Simulation summary

V5Pt4Ni (space group P4/mmm) / hybrid DFT (HSE06) / calculated VBM–CBM gap: 0.00 eV
Ti4VIr3 (space group I4/mmm), (100) surface, 4.3 Å film / PBEsol+DMFT / calculated VBM–CBM gap: 0.00 eV
FeAl6Si2 (space group P-62m) / PBEsol+SOC / calculated VBM–CBM gap: 0.00 eV
In2Al2As3Sb (space group Cm) / mTASK / calculated VBM–CBM gap: 1.29 eV
Hf2Ti3Ge4 (space group P2_1/c), (100)-oriented surface, 12.9 Å thick film / DFT-PBEsol / calculated VBM–CBM gap: 0.00 eV
Ag2Cu3In (space group Cm), (010)-oriented surface, 9.1 Å thick film / hybrid DFT (HSE06) / calculated VBM–CBM gap: 0.00 eV
V2RhC (space group P6_3/mmc), (11-20)-oriented surface, 7.1 Å thick film / hybrid DFT (HSE06) / calculated VBM–CBM gap: 0.00 eV
LiBa2Sr2Bi3O12 (space group Fmmm) / hybrid DFT (HSE06) / calculated VBM–CBM gap: 2.12 eV
Sr2Bi3 (space group Pnna) / hybrid DFT (HSE06) / calculated VBM–CBM gap: 0.00 eV
Ti2Te (space group I4/mmm) / hybrid DFT (HSE06) / calculated VBM–CBM gap: 0.00 eV
B3NPAs (space group Cm) / hybrid DFT (HSE06) / calculated VBM–CBM gap: 0.00 eV
CsAgBr2, thin film exposing the (100) face, ~10 Å thick, outermost Ag replaced by Li / hybrid DFT (HSE06) / calculated VBM–CBM gap: 3.95 eV
CsHgInCl6 (space group P312), (11-20)-oriented surface, 10.1 Å thick film / DFT (r2SCAN) / calculated VBM–CBM gap: 3.37 eV
Cu2AsSe2S (space group Cmc2_1), (010)-oriented surface, 7.3 Å thick film / HSE12 / calculated VBM–CBM gap: 0.00 eV
Na2ZrCl6 (space group R-3), 2D sheet, 3 layers thick / HSEsol / calculated VBM–CBM gap: 4.99 eV
Ca3PdCu, thin film exposing the (010) face, thickness ≈ 8 Å, indices referred to the ordered cell, Sr substituted for the outermost Ca / hybrid DFT (HSE06) / calculated VBM–CBM gap: 0.00 eV